## anatase-type zirconium(IV) oxide
WC results
remark: doubtful: it includes the strain energy of another functional's geometry
relative total energy (Pca21 phase taken as zero): 37.49 meV atom⁻¹

## chalcopyrite beryllium silicon nitride
PET-OMAD-S (machine-learned potential) results
relative total energy (Pca21 phase taken as zero): -104.8 meV atom⁻¹

## cobalt phosphosulphide (space group Pmn2_1, orthorhombic)
LDA results
remark: doubtful: it includes the strain energy of another functional's geometry
relative total energy (Pca21 phase taken as zero): 15.12 meV atom⁻¹